{"formula": "trigonal HfTa2Sr3O9", "sg": "#164", "xc": "MACE-MPA-0 (machine-learned potential)", "remark": "without LO-TO splitting", "top zone-centre optical mode [cm-1]": 680}
{"formula": "cubic InSc3O", "sg": "#221", "xc": "MACE-MPA-0 (machine-learned potential)", "vL (polycrystal) [km/s]": 5.947, "speed of sound (shear waves, polycrystal) [km/s]": 3.513, "Debye characteristic temperature from elastic data [K]": 442.5}
{"formula": "monoclinic Fe2Mn2Sc4Si3Ge", "sg": "#6", "xc": "PBEsol", "mean atomic volume [Å³/atom]": 14.8}
{"formula": "orthorhombic Sn2Pb2S3Te", "sg": "#25", "case": "-3.6% uniaxial deformation along [100]", "xc": "PET-OMat-S (machine-learned potential)", "energy difference ΔE with respect to the unstrained lattice [meV atom⁻¹]": 4.800, "uniaxial normal stress (compression negative) [GPa]": -1.474}
{"formula": "Co2O", "sg": "Pnnm", "case": "on the lattice of Co2N", "xc": "HSE12", "calculated bandgap energy [eV]": 0.00}
{"formula": "monoclinic PbHgSSe", "sg": "#10", "xc": "PBEsol", "effective mass of electrons [m_0]": 0.29}
{"formula": "Sr2ZrSnO6", "sg": "C2/m", "xc": "PBEsol", "remark": "doubtful", "harmonic mean of the directional hole effective masses [m_0]": 2.103}
{"formula": "Fe2PdAl2B2", "sg": "Cmmm", "case": "-1.6% biaxial strain in the (001) plane", "xc": "HISS", "magnetic moment [μB/atom]": 0.58}